DFT results

We ran EAM (force field) on Ti₄Mo₃ (Cm, monoclinic) (+2% biaxial (010) strain at constant perpendicular cell length) and found that its E_strain is 12.89 meV atom⁻¹ and its mean in-plane stress σ_∥ (positive = tensile) is 5.868 GPa.

We ran DFT (r2SCAN) on kesterite-type CZTS (+0.8% isotropic strain within the (110) plane) and found that its E_strain is 1.024 meV atom⁻¹ and its mean in-plane stress σ_∥ (positive = tensile) is 1.106 GPa.

When tin monoxide (SnO) (Pmn2₁, orthorhombic) (sheared by +4.5% between the [100] and [001] axes) is calculated with PET-MAD-S 1.6+D3(BJ) (machine-learned potential), the E_strain is 3.470 meV atom⁻¹ and the shear stress is 1.257 GPa.

When Rh₅TlAl₄ (P4/mmm, tetragonal) (sheared by +1.2% between the [100] and [001] axes) is calculated with PET-OMAD-S (machine-learned potential), the E_strain is 0.392 meV atom⁻¹ and the shear stress is 0.748 GPa.

We ran DFT (r2SCAN) on Ga4AlSb5 (Cm) (-0.8% biaxial strain in the (11-20) plane) and found that its E_strain is 1.464 meV atom⁻¹ and its mean in-plane stress σ_∥ (positive = tensile) is -0.953 GPa.

We ran EAM (force field) on FePt₄Ni₄ (I4/mmm, tetragonal) (uniaxial strain ε = -0.8% along [100]) and found that its E_strain is 0.422 meV atom⁻¹ and its stress along the uniaxial loading direction (positive for tension) is -1.419 GPa.

When CaRhO₆Br (P312, trigonal) (+2.4% isotropic strain within the (0001) plane) is calculated with CHGNet 0.3.0 (machine-learned potential), the E_strain is 11.37 meV atom⁻¹ and the mean in-plane stress σ_∥ (positive = tensile) is 5.538 GPa.

We ran MACE-MPA-0 (machine-learned potential) on NbW₂CN₂ (Amm2, orthorhombic) (ε = -3% along [100], all other strain components zero) and found that its E_strain is 22.13 meV atom⁻¹ and its stress along the uniaxial loading direction (positive for tension) is -23.68 GPa.

When moganite (SiO2) (C2/c) (+4.5% shear strain between [010] and [001]) is calculated with PET-MAD-S 1.6 (machine-learned potential), the E_strain is 1.092 meV atom⁻¹ and the shear stress is 0.570 GPa.

We ran mBEEF on Bi₈Te₃ (R3̄m, rhombohedral) (-0.5% isotropic strain within the (0001) plane) and found that its E_strain is 0.376 meV atom⁻¹ and its mean in-plane stress σ_∥ (positive = tensile) is -0.354 GPa.

When Ca₃Zn₂Ga (P3̄m1, trigonal) (+0.5% isotropic strain within the (101̄0) plane) is calculated with MACE-MPA-0 (machine-learned potential), the E_strain is 0.276 meV atom⁻¹ and the mean in-plane stress σ_∥ (positive = tensile) is 0.352 GPa.

When Pt₂NiSi₃ (R3m, rhombohedral) (-2% isotropic strain within the (112̄0) plane) is calculated with PET-MAD-S 1.6 (machine-learned potential), the E_strain is 5.962 meV atom⁻¹ and the mean in-plane stress σ_∥ (positive = tensile) is -2.882 GPa.

We ran EAM (force field) on CoAg (R3̄m, rhombohedral) (-0.8% isotropic strain within the (0001) plane) and found that its E_strain is 1.607 meV atom⁻¹ and its mean in-plane stress σ_∥ (positive = tensile) is -2.280 GPa.

When BaGeAs₂O₈ (C2/m, monoclinic) (+1.6% isotropic strain within the (001) plane) is calculated with PET-OMAD-S+D3(BJ) (machine-learned potential), the E_strain is 3.821 meV atom⁻¹ and the mean in-plane stress σ_∥ (positive = tensile) is 2.725 GPa.

We ran DFT-PBEsol on HfAu₅Zn₄ (P4/mmm, tetragonal) (-2% isotropic strain within the (001) plane) (remark: doubtful) and found that its E_strain is 4.252 meV atom⁻¹.

We ran rigid-ion Morse (force field) on SrCu₂O₂ (I4₁/amd, tetragonal) (+2% biaxial (100) strain at constant perpendicular cell length) and found that its E_strain is 6.237 meV atom⁻¹ and its mean in-plane stress σ_∥ (positive = tensile) is 3.395 GPa.

When Sr₂CdGeN (P2₁/m, monoclinic) (-3% biaxial (001) strain at constant perpendicular cell length) is calculated with hybrid DFT (HSE06) (remark: doubtful), the E_strain is 17.86 meV atom⁻¹.

When Ti₈Si₂C₃N (Cm, monoclinic) (sheared by +3% between the [001] and [010] axes) is calculated with PET-OMat-S (machine-learned potential), the E_strain is 4.837 meV atom⁻¹ and the shear stress is 4.079 GPa.

When Sc4In2GaN7 (I4mm) (+0.8% uniaxial strain along [001]) is calculated with DFT-PBEsol, the E_strain is 0.536 meV atom⁻¹ and the stress along the uniaxial loading direction (positive for tension) is 2.011 GPa.

When ZrNbFe₂P₂ (Pmn2₁, orthorhombic) (sheared by +1.5% between the [001] and [010] axes) is calculated with hybrid DFT (HSE06), the E_strain is 1.516 meV atom⁻¹ and the shear stress is 2.505 GPa.

We ran r2SCAN+rVV10 on 2H-strontium nickelate (uniaxial strain ε = +1.5% along [11̄00]) and found that its E_strain is 1.415 meV atom⁻¹ and its stress along the uniaxial loading direction (positive for tension) is 2.566 GPa.

We ran PET-MAD-S 1.6 (machine-learned potential) on Ta (Im-3m) (+3.38% shear strain between [001] and [110]) and found that its E_strain is 3.033 meV atom⁻¹ and its shear stress is 1.648 GPa.

When LaAuZn₂Si (Imm2, orthorhombic) (ε = +2.4% along [100], all other strain components zero) is calculated with PET-MAD-S 1.6 (machine-learned potential), the E_strain is 4.510 meV atom⁻¹ and the stress along the uniaxial loading direction (positive for tension) is 3.134 GPa.

We ran PET-MAD-S 1.6 (machine-learned potential) on Li₂Ba₂SbBi (P6̄m2, hexagonal) (sheared by +1.5% between the [0001] and [112̄0] axes) and found that its E_strain is 0.530 meV atom⁻¹ and its shear stress is 0.350 GPa.

We ran r2SCAN+D3(BJ) on Sb₂Se₂Te (R3m, rhombohedral) (sheared by +1.2% between the [112̄0] and [0001] axes) and found that its E_strain is 0.249 meV atom⁻¹ and its shear stress is 0.231 GPa.

When Ga8As3Sb5 (P3m1) (+1.5% shear strain between [11-20] and [1-100]) is calculated with DFT (r2SCAN), the E_strain is 0.725 meV atom⁻¹ and the shear stress is 0.576 GPa.

We ran DFT-PBEsol on Nb₂Os₃Sn₂ (R3m, rhombohedral) (ε = -3% along [0001], all other strain components zero) and found that its E_strain is 19.13 meV atom⁻¹ and its stress along the uniaxial loading direction (positive for tension) is -11.79 GPa.

We ran r2SCAN+rVV10 on GeSb₆S₁₀ (R3̄m, rhombohedral) (-3% isotropic strain within the (0001) plane) and found that its E_strain is 16.91 meV atom⁻¹ and its mean in-plane stress σ_∥ (positive = tensile) is -3.870 GPa.

We ran PET-OMat-S (machine-learned potential) on ordered Ta₀.₅Nb₀.₅As (Imm2, orthorhombic) (+2.4% biaxial (001) strain at constant perpendicular cell length) and found that its E_strain is 25.28 meV atom⁻¹ and its mean in-plane stress σ_∥ (positive = tensile) is 9.001 GPa.

We ran PET-MAD-S 1.6 (machine-learned potential) on La₉Co₂NiBi₃ (P3̄m1, trigonal) (uniaxial strain ε = -2.4% along [11̄00]) and found that its E_strain is 2.748 meV atom⁻¹ and its stress along the uniaxial loading direction (positive for tension) is -1.221 GPa.

We ran DFT (r2SCAN) on Rb2CaSe2O8 (R-3m) (-2.25% biaxial strain in the (0001) plane, other dimensions held) and found that its E_strain is 6.865 meV atom⁻¹ and its mean in-plane stress σ_∥ (positive = tensile) is -2.886 GPa.

We ran SevenNet-0 (machine-learned potential) on Ca₂Au₂Cu₃ (C2/m, monoclinic) (uniaxial strain ε = -2.4% along [001]) and found that its E_strain is 2.123 meV atom⁻¹ and its stress along the uniaxial loading direction (positive for tension) is -1.463 GPa.